- In<sub>2</sub>Ag<sub>2</sub>MgSr [P-3m1, no. 164], +1% (0001) biaxial strain: r²SCAN+SOC (remark: doubtful) strain energy per atom 2.122 meV/atom
- GeSi<sub>2</sub>O<sub>6</sub> [C222, no. 21], -1.6% (001) biaxial strain: mBJ electron band mass 0.66 mₑ